First-principles data

At the vdW-DF2 level, Mg2Sc2O5 [P6_3/mmc] shows an effective mass of electrons of 0.81 mₑ.

At the sX-LDA level, AgNCO [P-1] shows a theoretical bandgap of 3.0 eV.

According to PET-MAD-S 1.6 (machine-learned potential), Sc4ZrNi5 [P4/mmm] (+1.5% shear, axes [001] and [100]) has a strain energy of 0.372 meV atom⁻¹ and a shear stress of 0.524 GPa.

At the vdW-DF2 level, Hf3Te2 [I4/mmm] (+0.75% uniaxial strain along [100]) shows a mean atomic volume of 28 Å^3/atom.